Computed values

Q: What does r2SCAN give for ordered BaAu3Sn0.5Si0.5 (space group R-3m)?
A: The Sn 5p PDOS per atom integrated over occupied states is 3.4, the occupied Sn 5p band center relative to the Fermi level is -3.32 eV, the Si 3p PDOS per atom integrated over occupied states is 3.3 and the occupied Si 3p band center relative to the Fermi level is -4.41 eV.